Relaxed structures from a DFT study of these cases:
- a 2-atom Ag cluster on Rh(111)
- a single Ag adatom on Rh(111)
- a 3-atom Ag cluster on Rh(111)
- a 4-atom Ag cluster on Rh(111)
- a 5-atom Ag cluster on Rh(111)
- a 6-atom Ag cluster on Rh(111)

They can include metastable forms and reference structures, such as a clean host or a free molecule. Learned potentials proposed many of the starting structures, and made any amorphous part.

A slab (AgRh64), relaxed in PBEsol with the first 32 atoms held:
65
Lattice="10.692 0 0 5.346 9.2596 0 0 0 25.047" pbc="T T F"
Rh 1.336 0.772 1.996
Rh 4.01 0.772 1.996
Rh 6.682 0.772 1.996
Rh 9.356 0.772 1.996
Rh 2.673 3.087 1.996
Rh 5.346 3.087 1.996
Rh 8.019 3.087 1.996
Rh 10.692 3.087 1.996
Rh 4.01 5.401 1.996
Rh 6.682 5.401 1.996
Rh 9.356 5.401 1.996
Rh 12.028 5.401 1.996
Rh 5.346 7.716 1.996
Rh 8.019 7.716 1.996
Rh 10.692 7.716 1.996
Rh 13.365 7.716 1.996
Rh 2.673 1.543 4.178
Rh 5.346 1.543 4.178
Rh 8.019 1.543 4.178
Rh 10.692 1.543 4.178
Rh 4.01 3.858 4.178
Rh 6.682 3.858 4.178
Rh 9.356 3.858 4.178
Rh 12.028 3.858 4.178
Rh 5.346 6.173 4.178
Rh 8.019 6.173 4.178
Rh 10.692 6.173 4.178
Rh 13.365 6.173 4.178
Rh 6.682 8.488 4.178
Rh 9.356 8.488 4.178
Rh 12.028 8.488 4.178
Rh 14.702 8.488 4.178
Rh 8.021 0.001 6.322
Rh 1.337 2.315 6.322
Rh 4.012 2.315 6.322
Rh 6.687 2.316 6.324
Rh 9.355 2.316 6.325
Rh 2.675 4.632 6.322
Rh 5.351 4.633 6.326
Rh 8.021 4.631 6.324
Rh 10.69 4.633 6.326
Rh 4.013 6.947 6.324
Rh 6.685 6.945 6.324
Rh 9.357 6.945 6.324
Rh 12.028 6.947 6.324
Rh 5.347 9.258 6.325
Rh 8.021 9.256 6.326
Rh 10.694 9.258 6.325
Rh 1.336 0.778 8.471
Rh 4.013 0.778 8.471
Rh 6.686 0.772 8.471
Rh 9.355 0.771 8.471
Rh 2.675 3.087 8.468
Rh 5.344 3.083 8.471
Rh 8.021 3.087 8.482
Rh 10.698 3.083 8.471
Rh 4.005 5.401 8.471
Rh 6.656 5.386 8.473
Rh 9.386 5.386 8.473
Rh 12.036 5.401 8.471
Rh 5.348 7.717 8.482
Rh 8.021 7.75 8.473
Rh 10.694 7.717 8.482
Rh 13.367 7.719 8.47
Ag 8.021 6.174 10.644

A slab (AgRh64), relaxed in PBEsol with the first 32 atoms held:
65
Lattice="10.692 0 0 5.346 9.2596 0 0 0 25.047" pbc="T T F"
Rh 1.336 0.772 1.996
Rh 4.01 0.772 1.996
Rh 6.682 0.772 1.996
Rh 9.356 0.772 1.996
Rh 2.673 3.087 1.996
Rh 5.346 3.087 1.996
Rh 8.019 3.087 1.996
Rh 10.692 3.087 1.996
Rh 4.01 5.401 1.996
Rh 6.682 5.401 1.996
Rh 9.356 5.401 1.996
Rh 12.028 5.401 1.996
Rh 5.346 7.716 1.996
Rh 8.019 7.716 1.996
Rh 10.692 7.716 1.996
Rh 13.365 7.716 1.996
Rh 2.673 1.543 4.178
Rh 5.346 1.543 4.178
Rh 8.019 1.543 4.178
Rh 10.692 1.543 4.178
Rh 4.01 3.858 4.178
Rh 6.682 3.858 4.178
Rh 9.356 3.858 4.178
Rh 12.028 3.858 4.178
Rh 5.346 6.173 4.178
Rh 8.019 6.173 4.178
Rh 10.692 6.173 4.178
Rh 13.365 6.173 4.178
Rh 6.682 8.488 4.178
Rh 9.356 8.488 4.178
Rh 12.028 8.488 4.178
Rh 14.702 8.488 4.178
Rh 0.002 0.001 6.322
Rh 2.674 0 6.323
Rh 8.021 0 6.323
Rh 4.008 2.318 6.326
Rh 6.688 2.318 6.326
Rh 9.359 2.316 6.324
Rh 12.028 2.316 6.324
Rh 5.348 4.631 6.323
Rh 8.022 4.632 6.324
Rh 10.694 4.631 6.325
Rh 13.365 4.632 6.324
Rh 4.011 6.946 6.321
Rh 6.684 6.946 6.321
Rh 9.357 6.943 6.324
Rh 12.031 6.943 6.324
Rh 10.693 9.256 6.326
Rh 1.34 0.769 8.472
Rh 4.012 0.773 8.471
Rh 6.683 0.773 8.471
Rh 9.355 0.769 8.472
Rh 2.678 3.085 8.478
Rh 5.348 3.086 8.471
Rh 8.017 3.085 8.478
Rh 10.694 3.061 8.475
Rh 4.016 5.402 8.472
Rh 6.68 5.402 8.472
Rh 9.334 5.416 8.475
Rh 12.053 5.416 8.474
Rh 5.348 7.717 8.469
Rh 8.018 7.721 8.472
Rh 10.694 7.721 8.478
Rh 13.369 7.721 8.472
Ag 10.694 4.631 10.657

A slab (AgRh64, net moment 0.6 μB), relaxed in r2SCAN+rVV10 with the first 32 atoms held:
65
Lattice="10.7147 0 0 5.3573 9.2792 0 0 0 25.1" pbc="T T F"
Rh 1.339 0.774 2
Rh 4.019 0.774 2
Rh 6.696 0.774 2
Rh 9.376 0.774 2
Rh 2.679 3.093 2
Rh 5.357 3.093 2
Rh 8.036 3.093 2
Rh 10.715 3.093 2
Rh 4.019 5.412 2
Rh 6.696 5.412 2
Rh 9.376 5.412 2
Rh 12.054 5.412 2
Rh 5.357 7.732 2
Rh 8.036 7.732 2
Rh 10.715 7.732 2
Rh 13.393 7.732 2
Rh 2.679 1.546 4.187
Rh 5.357 1.546 4.187
Rh 8.036 1.546 4.187
Rh 10.715 1.546 4.187
Rh 4.019 3.866 4.187
Rh 6.696 3.866 4.187
Rh 9.376 3.866 4.187
Rh 12.054 3.866 4.187
Rh 5.357 6.186 4.187
Rh 8.036 6.186 4.187
Rh 10.715 6.186 4.187
Rh 13.393 6.186 4.187
Rh 6.696 8.506 4.187
Rh 9.376 8.506 4.187
Rh 12.054 8.506 4.187
Rh 14.733 8.506 4.187
Rh 8.036 0 6.34
Rh 4.019 2.319 6.34
Rh 6.699 2.32 6.343
Rh 9.372 2.32 6.343
Rh 12.052 2.319 6.34
Rh 5.36 4.641 6.342
Rh 8.036 4.639 6.338
Rh 10.712 4.641 6.342
Rh 13.393 4.641 6.339
Rh 4.019 6.961 6.343
Rh 6.696 6.959 6.338
Rh 9.375 6.959 6.338
Rh 12.052 6.961 6.343
Rh 5.356 9.277 6.343
Rh 8.036 9.276 6.342
Rh 10.716 9.277 6.343
Rh 1.338 0.777 8.499
Rh 4.019 0.777 8.499
Rh 6.698 0.772 8.5
Rh 9.373 0.772 8.5
Rh 2.678 3.093 8.496
Rh 5.354 3.089 8.499
Rh 8.036 3.096 8.511
Rh 10.718 3.089 8.499
Rh 4.013 5.411 8.499
Rh 6.67 5.397 8.495
Rh 9.402 5.397 8.495
Rh 12.058 5.411 8.499
Rh 5.359 7.731 8.511
Rh 10.712 7.731 8.511
Rh 13.393 7.734 8.499
Rh 8.036 7.763 8.495
Ag 8.036 6.186 10.687

A slab (AgRh64), relaxed in RPBE with the first 32 atoms held:
65
Lattice="10.9002 0 0 5.4501 9.4399 0 0 0 25.5347" pbc="T T F"
Rh 1.362 0.787 2.035
Rh 4.088 0.787 2.035
Rh 6.812 0.787 2.035
Rh 9.538 0.787 2.035
Rh 2.725 3.147 2.035
Rh 5.45 3.147 2.035
Rh 8.175 3.147 2.035
Rh 10.9 3.147 2.035
Rh 4.088 5.506 2.035
Rh 6.812 5.506 2.035
Rh 9.538 5.506 2.035
Rh 12.262 5.506 2.035
Rh 5.45 7.866 2.035
Rh 8.175 7.866 2.035
Rh 10.9 7.866 2.035
Rh 13.625 7.866 2.035
Rh 2.725 1.573 4.259
Rh 5.45 1.573 4.259
Rh 8.175 1.573 4.259
Rh 10.9 1.573 4.259
Rh 4.088 3.933 4.259
Rh 6.812 3.933 4.259
Rh 9.538 3.933 4.259
Rh 12.262 3.933 4.259
Rh 5.45 6.293 4.259
Rh 8.175 6.293 4.259
Rh 10.9 6.293 4.259
Rh 13.625 6.293 4.259
Rh 6.812 8.653 4.259
Rh 9.538 8.653 4.259
Rh 12.262 8.653 4.259
Rh 14.988 8.653 4.259
Rh 8.175 -0.001 6.439
Rh 1.361 2.359 6.439
Rh 4.088 2.359 6.439
Rh 6.815 2.36 6.441
Rh 9.535 2.36 6.441
Rh 2.725 4.721 6.439
Rh 5.455 4.722 6.445
Rh 8.175 4.72 6.442
Rh 10.895 4.722 6.445
Rh 4.089 7.081 6.441
Rh 6.813 7.079 6.442
Rh 9.537 7.079 6.442
Rh 12.26 7.081 6.441
Rh 5.449 9.437 6.442
Rh 8.175 9.434 6.444
Rh 10.9 9.437 6.442
Rh 1.36 0.792 8.631
Rh 4.089 0.792 8.631
Rh 6.814 0.785 8.631
Rh 9.536 0.785 8.631
Rh 2.725 3.146 8.628
Rh 5.446 3.142 8.631
Rh 8.175 3.146 8.642
Rh 10.904 3.142 8.631
Rh 4.082 5.505 8.631
Rh 6.786 5.491 8.637
Rh 9.564 5.491 8.637
Rh 12.268 5.505 8.631
Rh 5.449 7.866 8.642
Rh 8.175 7.897 8.637
Rh 10.9 7.866 8.642
Rh 13.625 7.868 8.63
Ag 8.175 6.293 10.904

A slab (Ag2Rh64), relaxed in PBEsol with the first 32 atoms held:
66
Lattice="10.692 0 0 5.346 9.2596 0 0 0 25.047" pbc="T T F"
Rh 1.336 0.772 1.996
Rh 4.01 0.772 1.996
Rh 6.682 0.772 1.996
Rh 9.356 0.772 1.996
Rh 2.673 3.087 1.996
Rh 5.346 3.087 1.996
Rh 8.019 3.087 1.996
Rh 10.692 3.087 1.996
Rh 4.01 5.401 1.996
Rh 6.682 5.401 1.996
Rh 9.356 5.401 1.996
Rh 12.028 5.401 1.996
Rh 5.346 7.716 1.996
Rh 8.019 7.716 1.996
Rh 10.692 7.716 1.996
Rh 13.365 7.716 1.996
Rh 2.673 1.543 4.178
Rh 5.346 1.543 4.178
Rh 8.019 1.543 4.178
Rh 10.692 1.543 4.178
Rh 4.01 3.858 4.178
Rh 6.682 3.858 4.178
Rh 9.356 3.858 4.178
Rh 12.028 3.858 4.178
Rh 5.346 6.173 4.178
Rh 8.019 6.173 4.178
Rh 10.692 6.173 4.178
Rh 13.365 6.173 4.178
Rh 6.682 8.488 4.178
Rh 9.356 8.488 4.178
Rh 12.028 8.488 4.178
Rh 14.702 8.488 4.178
Rh -0.001 -0.001 6.327
Rh 2.674 -0.001 6.321
Rh 8.024 0.001 6.325
Rh 1.337 2.316 6.321
Rh 4.013 2.317 6.321
Rh 6.69 2.318 6.327
Rh 9.355 2.317 6.327
Rh 5.353 4.635 6.327
Rh 8.02 4.63 6.326
Rh 10.686 4.633 6.334
Rh 13.365 4.634 6.323
Rh 4.013 6.948 6.325
Rh 6.685 6.943 6.327
Rh 9.355 6.938 6.334
Rh 12.028 6.944 6.327
Rh 10.696 9.257 6.324
Rh 1.342 0.775 8.47
Rh 4.014 0.778 8.467
Rh 6.683 0.767 8.471
Rh 9.358 0.771 8.484
Rh 2.681 3.087 8.467
Rh 5.341 3.083 8.469
Rh 7.997 3.067 8.479
Rh 10.727 3.066 8.47
Rh 4.006 5.404 8.471
Rh 6.655 5.392 8.48
Rh 9.382 5.417 8.485
Rh 12.041 5.402 8.48
Rh 5.347 7.718 8.484
Rh 10.699 7.726 8.48
Rh 13.37 7.719 8.472
Rh 8.019 7.756 8.47
Ag 9.373 3.811 10.678
Ag 7.989 6.212 10.678

A slab (Ag2Rh64), relaxed in PBEsol with the first 32 atoms held:
66
Lattice="10.692 0 0 5.346 9.2596 0 0 0 25.047" pbc="T T F"
Rh 1.336 0.772 1.996
Rh 4.01 0.772 1.996
Rh 6.682 0.772 1.996
Rh 9.356 0.772 1.996
Rh 2.673 3.087 1.996
Rh 5.346 3.087 1.996
Rh 8.019 3.087 1.996
Rh 10.692 3.087 1.996
Rh 4.01 5.401 1.996
Rh 6.682 5.401 1.996
Rh 9.356 5.401 1.996
Rh 12.028 5.401 1.996
Rh 5.346 7.716 1.996
Rh 8.019 7.716 1.996
Rh 10.692 7.716 1.996
Rh 13.365 7.716 1.996
Rh 2.673 1.543 4.178
Rh 5.346 1.543 4.178
Rh 8.019 1.543 4.178
Rh 10.692 1.543 4.178
Rh 4.01 3.858 4.178
Rh 6.682 3.858 4.178
Rh 9.356 3.858 4.178
Rh 12.028 3.858 4.178
Rh 5.346 6.173 4.178
Rh 8.019 6.173 4.178
Rh 10.692 6.173 4.178
Rh 13.365 6.173 4.178
Rh 6.682 8.488 4.178
Rh 9.356 8.488 4.178
Rh 12.028 8.488 4.178
Rh 14.702 8.488 4.178
Rh 0.002 0.003 6.325
Rh 2.676 0.002 6.328
Rh 5.348 0.003 6.325
Rh 8.017 0.003 6.326
Rh 1.34 2.315 6.329
Rh 4.013 2.315 6.324
Rh 6.683 2.315 6.327
Rh 9.355 2.317 6.324
Rh 2.673 4.625 6.327
Rh 5.348 4.627 6.326
Rh 8.021 4.628 6.324
Rh 10.692 4.63 6.324
Rh 4.013 6.946 6.326
Rh 6.686 6.945 6.325
Rh 9.357 6.947 6.329
Rh 12.024 6.947 6.327
Rh 4.006 0.769 8.444
Rh 1.308 0.779 8.482
Rh 6.713 0.76 8.481
Rh 9.357 0.771 8.472
Rh 2.671 3.094 8.486
Rh 5.352 3.119 8.481
Rh 8.021 3.087 8.482
Rh 10.691 3.091 8.473
Rh 4.008 5.406 8.471
Rh 6.683 5.403 8.471
Rh 9.358 5.398 8.473
Rh 12.028 5.401 8.471
Rh 5.342 7.714 8.476
Rh 8.011 7.688 8.482
Rh 10.698 7.71 8.486
Rh 13.368 7.712 8.471
Ag 2.779 0.063 10.684
Ag 5.255 1.491 10.673

A slab (Ag2Rh64, net moment 0.8 μB), relaxed in r2SCAN+rVV10 with the first 32 atoms held:
66
Lattice="10.7147 0 0 5.3573 9.2792 0 0 0 25.1" pbc="T T F"
Rh 1.339 0.774 2
Rh 4.019 0.774 2
Rh 6.696 0.774 2
Rh 9.376 0.774 2
Rh 2.679 3.093 2
Rh 5.357 3.093 2
Rh 8.036 3.093 2
Rh 10.715 3.093 2
Rh 4.019 5.412 2
Rh 6.696 5.412 2
Rh 9.376 5.412 2
Rh 12.054 5.412 2
Rh 5.357 7.732 2
Rh 8.036 7.732 2
Rh 10.715 7.732 2
Rh 13.393 7.732 2
Rh 2.679 1.546 4.187
Rh 5.357 1.546 4.187
Rh 8.036 1.546 4.187
Rh 10.715 1.546 4.187
Rh 4.019 3.866 4.187
Rh 6.696 3.866 4.187
Rh 9.376 3.866 4.187
Rh 12.054 3.866 4.187
Rh 5.357 6.186 4.187
Rh 8.036 6.186 4.187
Rh 10.715 6.186 4.187
Rh 13.393 6.186 4.187
Rh 6.696 8.506 4.187
Rh 9.376 8.506 4.187
Rh 12.054 8.506 4.187
Rh 14.733 8.506 4.187
Rh 8.039 -0.001 6.344
Rh 1.338 2.32 6.337
Rh 4.019 2.321 6.339
Rh 6.702 2.322 6.344
Rh 9.373 2.32 6.342
Rh 5.362 4.643 6.344
Rh 8.035 4.639 6.337
Rh 10.708 4.642 6.348
Rh 13.392 4.643 6.342
Rh 4.019 6.962 6.344
Rh 6.696 6.957 6.342
Rh 9.374 6.952 6.348
Rh 12.053 6.958 6.347
Rh 8.035 9.278 6.337
Rh 10.717 9.276 6.343
Rh 16.068 9.277 6.346
Rh 1.343 0.775 8.499
Rh 4.02 0.777 8.496
Rh 6.695 0.769 8.5
Rh 9.376 0.775 8.514
Rh 2.683 3.093 8.496
Rh 5.352 3.09 8.498
Rh 8.013 3.075 8.503
Rh 10.746 3.072 8.492
Rh 4.014 5.413 8.5
Rh 6.67 5.402 8.503
Rh 9.397 5.425 8.508
Rh 12.061 5.411 8.51
Rh 5.359 7.732 8.514
Rh 10.717 7.739 8.51
Rh 13.396 7.734 8.502
Rh 8.033 7.77 8.492
Ag 9.396 3.815 10.722
Ag 8.002 6.229 10.722

A slab (Ag2Rh64), relaxed in RPBE with the first 32 atoms held:
66
Lattice="10.9002 0 0 5.4501 9.4399 0 0 0 25.5347" pbc="T T F"
Rh 1.362 0.787 2.035
Rh 4.088 0.787 2.035
Rh 6.812 0.787 2.035
Rh 9.538 0.787 2.035
Rh 2.725 3.147 2.035
Rh 5.45 3.147 2.035
Rh 8.175 3.147 2.035
Rh 10.9 3.147 2.035
Rh 4.088 5.506 2.035
Rh 6.812 5.506 2.035
Rh 9.538 5.506 2.035
Rh 12.262 5.506 2.035
Rh 5.45 7.866 2.035
Rh 8.175 7.866 2.035
Rh 10.9 7.866 2.035
Rh 13.625 7.866 2.035
Rh 2.725 1.573 4.259
Rh 5.45 1.573 4.259
Rh 8.175 1.573 4.259
Rh 10.9 1.573 4.259
Rh 4.088 3.933 4.259
Rh 6.812 3.933 4.259
Rh 9.538 3.933 4.259
Rh 12.262 3.933 4.259
Rh 5.45 6.293 4.259
Rh 8.175 6.293 4.259
Rh 10.9 6.293 4.259
Rh 13.625 6.293 4.259
Rh 6.812 8.653 4.259
Rh 9.538 8.653 4.259
Rh 12.262 8.653 4.259
Rh 14.988 8.653 4.259
Rh 8.177 0 6.441
Rh 4.089 2.361 6.438
Rh 6.82 2.363 6.445
Rh 9.535 2.362 6.444
Rh 12.26 2.361 6.438
Rh 5.457 4.724 6.445
Rh 8.175 4.719 6.444
Rh 13.623 4.723 6.44
Rh 4.089 7.082 6.441
Rh 6.813 7.077 6.444
Rh 12.26 7.078 6.444
Rh 8.174 9.437 6.438
Rh 10.902 9.436 6.44
Rh 16.347 9.438 6.443
Rh 10.89 4.723 6.454
Rh 9.535 7.07 6.454
Rh 1.366 0.788 8.629
Rh 4.09 0.791 8.627
Rh 6.811 0.781 8.63
Rh 9.538 0.785 8.643
Rh 2.731 3.146 8.627
Rh 5.443 3.143 8.628
Rh 8.153 3.127 8.643
Rh 10.932 3.124 8.631
Rh 4.082 5.508 8.63
Rh 6.785 5.497 8.643
Rh 12.272 5.506 8.639
Rh 5.449 7.867 8.642
Rh 8.172 7.905 8.631
Rh 10.905 7.875 8.639
Rh 13.628 7.868 8.632
Rh 9.559 5.519 8.662
Ag 9.566 3.863 10.942
Ag 8.13 6.352 10.942

A slab (Ag3Rh64), relaxed in PBEsol with the first 32 atoms held:
67
Lattice="10.692 0 0 5.346 9.2596 0 0 0 25.047" pbc="T T F"
Rh 1.336 0.772 1.996
Rh 4.01 0.772 1.996
Rh 6.682 0.772 1.996
Rh 9.356 0.772 1.996
Rh 2.673 3.087 1.996
Rh 5.346 3.087 1.996
Rh 8.019 3.087 1.996
Rh 10.692 3.087 1.996
Rh 4.01 5.401 1.996
Rh 6.682 5.401 1.996
Rh 9.356 5.401 1.996
Rh 12.028 5.401 1.996
Rh 5.346 7.716 1.996
Rh 8.019 7.716 1.996
Rh 10.692 7.716 1.996
Rh 13.365 7.716 1.996
Rh 2.673 1.543 4.178
Rh 5.346 1.543 4.178
Rh 8.019 1.543 4.178
Rh 10.692 1.543 4.178
Rh 4.01 3.858 4.178
Rh 6.682 3.858 4.178
Rh 9.356 3.858 4.178
Rh 12.028 3.858 4.178
Rh 5.346 6.173 4.178
Rh 8.019 6.173 4.178
Rh 10.692 6.173 4.178
Rh 13.365 6.173 4.178
Rh 6.682 8.488 4.178
Rh 9.356 8.488 4.178
Rh 12.028 8.488 4.178
Rh 14.702 8.488 4.178
Rh 0.009 0.003 6.334
Rh 2.675 0.001 6.327
Rh 5.341 0.003 6.334
Rh 8.021 0.006 6.325
Rh 1.34 2.309 6.333
Rh 4.009 2.309 6.333
Rh 6.683 2.315 6.328
Rh 9.358 2.315 6.328
Rh 2.675 4.632 6.316
Rh 5.352 4.628 6.325
Rh 8.021 4.632 6.328
Rh 10.69 4.628 6.326
Rh 4.01 6.945 6.316
Rh 12.031 6.945 6.316
Rh 6.689 6.951 6.333
Rh 9.352 6.951 6.333
Rh 1.307 0.791 8.482
Rh 4.043 0.791 8.482
Rh 6.694 0.772 8.483
Rh 9.348 0.773 8.483
Rh 2.675 3.127 8.468
Rh 5.353 3.096 8.483
Rh 8.021 3.087 8.474
Rh 10.689 3.096 8.483
Rh 4.01 5.404 8.467
Rh 6.68 5.394 8.483
Rh 9.362 5.394 8.483
Rh 12.032 5.403 8.467
Rh 5.314 7.697 8.468
Rh 8.021 7.681 8.482
Rh 10.728 7.697 8.468
Rh 13.367 7.715 8.467
Ag 2.675 1.616 10.702
Ag 6.622 8.453 10.702
Ag 9.419 8.454 10.702

A slab (Ag3Rh64), relaxed in PBEsol with the first 32 atoms held:
67
Lattice="10.692 0 0 5.346 9.2596 0 0 0 25.047" pbc="T T F"
Rh 1.336 0.772 1.996
Rh 4.01 0.772 1.996
Rh 6.682 0.772 1.996
Rh 9.356 0.772 1.996
Rh 2.673 3.087 1.996
Rh 5.346 3.087 1.996
Rh 8.019 3.087 1.996
Rh 10.692 3.087 1.996
Rh 4.01 5.401 1.996
Rh 6.682 5.401 1.996
Rh 9.356 5.401 1.996
Rh 12.028 5.401 1.996
Rh 5.346 7.716 1.996
Rh 8.019 7.716 1.996
Rh 10.692 7.716 1.996
Rh 13.365 7.716 1.996
Rh 2.673 1.543 4.178
Rh 5.346 1.543 4.178
Rh 8.019 1.543 4.178
Rh 10.692 1.543 4.178
Rh 4.01 3.858 4.178
Rh 6.682 3.858 4.178
Rh 9.356 3.858 4.178
Rh 12.028 3.858 4.178
Rh 5.346 6.173 4.178
Rh 8.019 6.173 4.178
Rh 10.692 6.173 4.178
Rh 13.365 6.173 4.178
Rh 6.682 8.488 4.178
Rh 9.356 8.488 4.178
Rh 12.028 8.488 4.178
Rh 14.702 8.488 4.178
Rh 0.002 0.001 6.323
Rh 2.675 0 6.334
Rh 5.347 0 6.334
Rh 8.02 0.001 6.323
Rh 1.338 2.316 6.323
Rh 4.011 2.308 6.331
Rh 6.684 2.316 6.323
Rh 9.357 2.316 6.322
Rh 2.672 4.629 6.328
Rh 5.35 4.629 6.328
Rh 8.021 4.631 6.323
Rh 10.694 4.631 6.323
Rh 4.011 6.949 6.328
Rh 6.691 6.949 6.331
Rh 9.357 6.947 6.334
Rh 12.023 6.949 6.331
Rh 1.303 0.793 8.471
Rh 4.011 0.802 8.483
Rh 6.72 0.793 8.471
Rh 9.357 0.772 8.474
Rh 2.671 3.096 8.478
Rh 5.352 3.096 8.477
Rh 8.02 3.088 8.474
Rh 10.695 3.088 8.474
Rh 4.011 5.402 8.472
Rh 6.679 5.395 8.478
Rh 9.357 5.362 8.471
Rh 12.036 5.395 8.478
Rh 5.339 7.716 8.478
Rh 7.996 7.703 8.483
Rh 10.719 7.703 8.483
Rh 13.376 7.716 8.477
Ag 2.614 0.036 10.713
Ag 5.409 0.038 10.713
Ag 9.358 6.876 10.713

A slab (Ag3Rh64), relaxed in PBEsol with the first 32 atoms held:
67
Lattice="10.692 0 0 5.346 9.2596 0 0 0 25.047" pbc="T T F"
Rh 1.336 0.772 1.996
Rh 4.01 0.772 1.996
Rh 6.682 0.772 1.996
Rh 9.356 0.772 1.996
Rh 2.673 3.087 1.996
Rh 5.346 3.087 1.996
Rh 8.019 3.087 1.996
Rh 10.692 3.087 1.996
Rh 4.01 5.401 1.996
Rh 6.682 5.401 1.996
Rh 9.356 5.401 1.996
Rh 12.028 5.401 1.996
Rh 5.346 7.716 1.996
Rh 8.019 7.716 1.996
Rh 10.692 7.716 1.996
Rh 13.365 7.716 1.996
Rh 2.673 1.543 4.178
Rh 5.346 1.543 4.178
Rh 8.019 1.543 4.178
Rh 10.692 1.543 4.178
Rh 4.01 3.858 4.178
Rh 6.682 3.858 4.178
Rh 9.356 3.858 4.178
Rh 12.028 3.858 4.178
Rh 5.346 6.173 4.178
Rh 8.019 6.173 4.178
Rh 10.692 6.173 4.178
Rh 13.365 6.173 4.178
Rh 6.682 8.488 4.178
Rh 9.356 8.488 4.178
Rh 12.028 8.488 4.178
Rh 14.702 8.488 4.178
Rh 0.001 0 6.327
Rh 2.675 0.006 6.316
Rh 5.35 -0.001 6.323
Rh 8.024 0.002 6.325
Rh 1.343 2.313 6.316
Rh 4.012 2.316 6.322
Rh 6.686 2.317 6.323
Rh 9.358 2.318 6.327
Rh 2.675 4.634 6.322
Rh 5.35 4.632 6.324
Rh 8.019 4.63 6.322
Rh 10.691 4.63 6.329
Rh 4.014 6.948 6.325
Rh 6.686 6.945 6.327
Rh 9.355 6.943 6.328
Rh 12.029 6.945 6.328
Rh 1.341 0.774 8.471
Rh 4.013 0.774 8.468
Rh 6.684 0.77 8.47
Rh 9.358 0.773 8.485
Rh 2.677 3.088 8.468
Rh 5.347 3.087 8.47
Rh 8.008 3.072 8.477
Rh 10.714 3.071 8.471
Rh 4.009 5.403 8.47
Rh 6.665 5.399 8.477
Rh 9.381 5.416 8.471
Rh 12.039 5.401 8.48
Rh 5.348 7.718 8.485
Rh 8.017 7.742 8.471
Rh 10.697 7.726 8.48
Rh 13.369 7.719 8.472
Ag 9.417 3.833 10.708
Ag 8.028 6.239 10.708
Ag 8.713 5.03 12.957

A slab (Ag3Rh64), relaxed in PBEsol with the first 32 atoms held:
67
Lattice="10.692 0 0 5.346 9.2596 0 0 0 25.047" pbc="T T F"
Rh 1.336 0.772 1.996
Rh 4.01 0.772 1.996
Rh 6.682 0.772 1.996
Rh 9.356 0.772 1.996
Rh 2.673 3.087 1.996
Rh 5.346 3.087 1.996
Rh 8.019 3.087 1.996
Rh 10.692 3.087 1.996
Rh 4.01 5.401 1.996
Rh 6.682 5.401 1.996
Rh 9.356 5.401 1.996
Rh 12.028 5.401 1.996
Rh 5.346 7.716 1.996
Rh 8.019 7.716 1.996
Rh 10.692 7.716 1.996
Rh 13.365 7.716 1.996
Rh 2.673 1.543 4.178
Rh 5.346 1.543 4.178
Rh 8.019 1.543 4.178
Rh 10.692 1.543 4.178
Rh 4.01 3.858 4.178
Rh 6.682 3.858 4.178
Rh 9.356 3.858 4.178
Rh 12.028 3.858 4.178
Rh 5.346 6.173 4.178
Rh 8.019 6.173 4.178
Rh 10.692 6.173 4.178
Rh 13.365 6.173 4.178
Rh 6.682 8.488 4.178
Rh 9.356 8.488 4.178
Rh 12.028 8.488 4.178
Rh 14.702 8.488 4.178
Rh 0.003 0.001 6.324
Rh 5.347 0 6.325
Rh 4.012 2.314 6.321
Rh 6.682 2.317 6.326
Rh 9.361 2.317 6.325
Rh 12.029 2.318 6.33
Rh 2.674 4.63 6.324
Rh 5.348 4.631 6.322
Rh 8.016 4.629 6.319
Rh 10.69 4.633 6.322
Rh 4.008 6.944 6.33
Rh 6.685 6.947 6.324
Rh 9.357 6.945 6.328
Rh 12.028 6.948 6.321
Rh 8.02 9.258 6.325
Rh 13.367 9.257 6.325
Rh 12.036 5.4 8.438
Rh 1.337 0.771 8.476
Rh 4.011 0.774 8.47
Rh 6.687 0.775 8.471
Rh 9.359 0.773 8.468
Rh 2.685 3.066 8.481
Rh 5.352 3.085 8.476
Rh 8.022 3.087 8.471
Rh 10.691 3.085 8.489
Rh 4.03 5.404 8.486
Rh 6.686 5.402 8.469
Rh 9.335 5.399 8.477
Rh 5.349 7.719 8.473
Rh 8.019 7.718 8.484
Rh 10.687 7.736 8.484
Rh 13.37 7.723 8.484
Ag 13.232 4.65 10.711
Ag 10.754 6.052 10.7
Ag 12.43 6.141 12.738

A slab (Ag3Rh64, net moment 1 μB), relaxed in r2SCAN+rVV10 with the first 32 atoms held:
67
Lattice="10.7147 0 0 5.3573 9.2792 0 0 0 25.1" pbc="T T F"
Rh 1.339 0.774 2
Rh 4.019 0.774 2
Rh 6.696 0.774 2
Rh 9.376 0.774 2
Rh 2.679 3.093 2
Rh 5.357 3.093 2
Rh 8.036 3.093 2
Rh 10.715 3.093 2
Rh 4.019 5.412 2
Rh 6.696 5.412 2
Rh 9.376 5.412 2
Rh 12.054 5.412 2
Rh 5.357 7.732 2
Rh 8.036 7.732 2
Rh 10.715 7.732 2
Rh 13.393 7.732 2
Rh 2.679 1.546 4.187
Rh 5.357 1.546 4.187
Rh 8.036 1.546 4.187
Rh 10.715 1.546 4.187
Rh 4.019 3.866 4.187
Rh 6.696 3.866 4.187
Rh 9.376 3.866 4.187
Rh 12.054 3.866 4.187
Rh 5.357 6.186 4.187
Rh 8.036 6.186 4.187
Rh 10.715 6.186 4.187
Rh 13.393 6.186 4.187
Rh 6.696 8.506 4.187
Rh 9.376 8.506 4.187
Rh 12.054 8.506 4.187
Rh 14.733 8.506 4.187
Rh 0.007 0.002 6.349
Rh 2.678 0 6.337
Rh 5.35 0.002 6.349
Rh 8.036 0.006 6.345
Rh 1.34 2.312 6.349
Rh 4.016 2.312 6.349
Rh 6.696 2.319 6.348
Rh 9.375 2.319 6.348
Rh 5.362 4.636 6.345
Rh 8.036 4.64 6.348
Rh 10.709 4.636 6.345
Rh 13.393 4.641 6.333
Rh 6.702 6.964 6.349
Rh 9.369 6.964 6.349
Rh 12.055 6.958 6.333
Rh 14.731 6.958 6.333
Rh 1.311 0.789 8.506
Rh 4.045 0.789 8.506
Rh 6.703 0.771 8.513
Rh 9.368 0.772 8.513
Rh 2.678 3.132 8.491
Rh 5.359 3.099 8.513
Rh 8.036 3.093 8.505
Rh 10.712 3.099 8.513
Rh 4.016 5.414 8.496
Rh 6.692 5.408 8.513
Rh 9.379 5.408 8.513
Rh 12.055 5.414 8.496
Rh 5.323 7.713 8.491
Rh 8.036 7.7 8.506
Rh 10.748 7.713 8.491
Rh 13.393 7.73 8.496
Ag 2.678 1.625 10.746
Ag 6.628 8.466 10.746
Ag 9.443 8.466 10.746
